First-principles data

SrAg2GeS4 (No. 23) by r2SCAN → modulus of rigidity (G) 18 GPa, elastic modulus (E) 49 GPa
YIn2Pb (P4/mmm) by r2SCAN → computed bandgap energy 0.0 eV
ordered CoGe0.0625Si0.9375 (No. 225) by r2SCAN → volume per atom 11 Å³/atom
CoTiO3 (No. 155) by r2SCAN → magnetic moment per atom 0.0 μ_B/atom
MgGeAs2 (No. 122) by r2SCAN+rVV10 → volume per atom 24 Å³/atom
Ca3MoO6 (P21/c) by HSE06 → computed minimum direct band gap 4.00 eV, computed E_g (with SOC) 3.80 eV
ZrRh3B (No. 221), (3 1 0)-oriented surface by r2SCAN+rVV10 → work function Φ 4.5 eV
WGe (P213) by r2SCAN → volume per atom 15 Å³/atom